| crystal | symmetry | system | theory | result |
|---|---|---|---|---|
| Y2NiRh(111) surface | Fm-3m | nonmagnetic calculation | DFT-r2SCAN | surface energy 1.31 J/m² |
| NaCa5TaO8 | Immm | - | r2SCAN+U, scaled to measurement | energy of Mn⁴⁺'s ²E line from r2SCAN+U 1.88 eV |
| RbY(SeO3)Cl2 | P-1 | - | DFT-r2SCAN | energy of formation -2.23 eV per atom |
| SiO2: α-quartz with 2 H added, in charge state +2, structure be6b8f | - | - | DFT-r2SCAN | energy from the start -0.29 eV |
| Ba2CuS | P-3m1 | - | DFT-PBE | density 4.40 g/cm³; energy above competing phases 89 meV/atom; cohesive energy 3.61 eV/atom; states at Fermi level 0.75 per eV per atom |
| HfCl2F2 | I4/mmm | - | r2SCAN+rVV10 | density-of-states mass of the electrons 2.79 mₑ; electron mass in the lightest direction 0.78 mₑ; electrons' distance to the next band at their edge 0.79 eV; density-of-states mass of the holes 4.78 mₑ; hole mass in the lightest direction 1.29 mₑ; hole mass in the heaviest direction 2.97 mₑ |
| NpSe2 | P4/nmm | - | DFT-r2SCAN | volume 24.2 Å³ per atom |
| LaGaSi | I41md | - | r2SCAN, with faces that a learned potential relaxed and DFT didn't | formation energy of a 5 nm particle, from slabs that a learned potential relaxed and DFT didn't -0.602 eV per atom |
| Y-doped Au Σ11(113) grain boundary | - | - | PBE | boundary energy 0.052 J/m²; work of separation 1.77 J/m²; segregation energy of the least bound solute -0.101 eV; boundary expansion 0.681 Å |
| SrMgP2O7 | P21 | - | r2SCAN+rVV10 | calculated least direct gap 5.92 eV |
| tetragonal ZrOS | P4/nmm | - | DFT-r2SCAN | calculated least direct gap 1.19 eV |
| rutile GeO2 | P42/mnm | (100) surface | r2SCAN+rVV10 | surface energy 1.46 J/m² |